First-principles data

When [Cr(C₅H₇O₂)(H₂O)₄]²⁺(aq) (octahedral, quartet, ligand bound by 2 carbonyl O; ligand, in any protonation state: acetylacetonate) is calculated with B3LYP-D4/C-PCM with no outer waters, the shortest bond length from Cr to the ligand's carbonyl O is 1.905 Å, the longest bond length from Cr to the ligand's carbonyl O is 1.911 Å, the shortest bond distance between chromium and an aqua ligand is 2.019 Å and the longest Cr–O(aqua) distance is 2.051 Å.